Computed values

anatase (titanium dioxide), Zn substitutional on Ti, most favourable atomic arrangement for each defect charge
functional: HSE06
remark: an unsure charge correction; not checked against measurements
formation energy change ΔE_form at the VBM for defect charge -2 and a +1.5% hydrostatic change in cell volume: -101 meV
formation energy at +2% (001) biaxial strain relative to the unstrained crystal, charge state -2, Fermi level at the valence band maximum: -311 meV
formation energy relative to the unstrained crystal at +1% strain under [100] uniaxial stress, charge -2, Fermi energy at the valence band edge: -55 meV